Within HSE06 on r²SCAN geometries, a Zn atom (bonded to 4 O; 2.51 Å from the defect) at interstitial H (charge -1; as a hydroxyl; nearest metals Zn at 2.4 Å, Zn at 2.5 Å, In at 2.6 Å, Zn at 3.0 Å and Ga at 3.4 Å) in amorphous InGaZnO4 (remark: such values missed their lab check; a learned potential made the glass; metals trap two of the electrons, and in HSE06 such forms are almost never as stable as charge +1) is found to have a quadrupole coupling C_Q of ⁶⁷Zn of 31.8 MHz.

A Zn atom (bonded to 4 O at 1.94 to 2.05 Å) in a-InGaZnO (In:Ga:Zn = 2:1:1) (pristine, quenched model 3) was studied in LAK on r²SCAN geometries (remark: such values missed their lab check; a learned potential made the glass), where its quadrupole coupling C_Q of ⁶⁷Zn equals 22.5 MHz.

A Zn atom (bonded to 4 O; 3.19 Å from the defect) at interstitial H (charge -1; as H on metal; nearest metals Zn at 1.7 Å, Zn at 1.7 Å, Zn at 2.6 Å, In at 3.0 Å and Zn at 3.1 Å) in amorphous InZnO_x (In/Zn = 1/3) was studied in r²SCAN (remark: such values missed their lab check; a learned potential made the glass; usually not the lowest form at this charge; includes a lasting rearrangement of the glass), where its quadrupole coupling C_Q of ⁶⁷Zn equals -15.2 MHz and its field-gradient asymmetry η equals 0.80.

Within HSE06 on r²SCAN geometries, a Zn atom (bonded to 4 O; 3.73 Å from the defect) at an O vacancy holding two H (charge 0; as two H on metals; the missing O was bonded to 3 In; nearest metals In at 2.0 Å, In at 2.4 Å, In at 2.5 Å, In at 2.6 Å and In at 3.1 Å) in a-InGaZnO (In:Ga:Zn = 5:1:6) (remark: such values missed their lab check; a learned potential made the glass; includes a lasting rearrangement of the glass) is found to have a quadrupole coupling C_Q of ⁶⁷Zn of 16.5 MHz.

Within r²SCAN, a Zn atom (bonded to 4 O; 3.60 Å from the defect) at an O vacancy holding one H (charge -1; as H on metal; the missing O was bonded to 4 Zn; nearest metals Zn at 1.1 Å, Zn at 1.6 Å, Zn at 2.2 Å, Zn at 3.2 Å and Zn at 3.3 Å) in a-InGaZnO (In:Ga:Zn = 1:1:4) (remark: such values missed their lab check; a learned potential made the glass; metals trap two of the electrons, and in HSE06 such forms are almost never as stable as charge +1; includes a lasting rearrangement of the glass; the sign means little, as η is near 1) is found to have a quadrupole coupling C_Q of ⁶⁷Zn of 27.7 MHz and a field-gradient asymmetry η of 0.95.

Within LAK on r²SCAN geometries, a Zn atom (bonded to 4 O; 3.68 Å from the defect) (the lower in coupling of 2 such) at an O vacancy holding one H (charge -1; as H on metal; the missing O was bonded to 1 Ga and 3 Zn; nearest metals Zn at 1.4 Å, Zn at 1.4 Å, Zn at 1.6 Å, Zn at 3.4 Å and Zn at 3.4 Å) in amorphous In-Ga-Zn oxide (In:Ga:Zn = 1:3:6) (remark: such values missed their lab check; a learned potential made the glass; metals trap two of the electrons, and in HSE06 such forms are almost never as stable as charge +1) is found to have a quadrupole coupling C_Q of ⁶⁷Zn of 19.9 MHz.

A Zn atom (bonded to 4 O at 1.90 to 2.11 Å) in a-InGaZnO (In:Ga:Zn = 2:1:3) (pristine, quenched model 1) was studied in r²SCAN (remark: such values missed their lab check; a learned potential made the glass), where its quadrupole coupling C_Q of ⁶⁷Zn equals 24.9 MHz and its field-gradient asymmetry η equals 0.67.

A Zn atom (bonded to 3 O; to 4 O without the defect; 1.58 Å from the defect) at an O vacancy (charge 0; the missing O was bonded to 3 In and 1 Zn; nearest metals Zn at 1.6 Å, In at 1.9 Å, In at 2.5 Å, In at 2.9 Å and In at 3.1 Å) in amorphous In-Ga-Zn oxide (In:Ga:Zn = 3:1:2) was studied in LAK on r²SCAN geometries (remark: such values missed their lab check; a learned potential made the glass; it may ionize in a larger cell), where its quadrupole coupling C_Q of ⁶⁷Zn equals 22.6 MHz.

A Zn atom (bonded to 4 O at 1.93 to 2.20 Å) in amorphous Ga-Zn oxide (Ga:Zn = 1:1) (defect-free, quenched sample 2) was studied in HSE06 on r²SCAN geometries (remark: such values missed their lab check; a learned potential made the glass), where its quadrupole coupling C_Q of ⁶⁷Zn equals 24.1 MHz.

Within HSE06 on r²SCAN geometries, a Zn atom (bonded to 4 O at 1.95 to 1.99 Å) in amorphous In-Ga-Zn oxide (In:Ga:Zn = 2:1:2) (defect-free, quenched sample 1) (remark: such values missed their lab check; a learned potential made the glass) is found to have a quadrupole coupling C_Q of ⁶⁷Zn of -10.6 MHz.

A Zn atom (bonded to 4 O at 1.93 to 2.01 Å) in amorphous InZnO_x (In/Zn = 2/1) (pristine, quenched model 1) was studied in LAK on r²SCAN geometries (remark: such values missed their lab check; a learned potential made the glass; the sign means little, as η is near 1), where its quadrupole coupling C_Q of ⁶⁷Zn equals -18.3 MHz.

Within r²SCAN, a Zn atom (neighbours O at 1.88, 1.98 and 2.01 Å; H at 1.68 Å; nearest metal Zn at 2.88 Å; 1.68 Å from the defect) at an O vacancy holding two H (charge 0; as two H on metals; the missing O was bonded to 4 In; nearest metals In at 2.3 Å, In at 2.6 Å, In at 2.6 Å, In at 2.8 Å and Zn at 3.0 Å) in amorphous InZnO_x (In/Zn = 1/2) (remark: such values missed their lab check; a learned potential made the glass) is found to have a quadrupole coupling C_Q of ⁶⁷Zn of 14.4 MHz and a field-gradient asymmetry η of 0.68.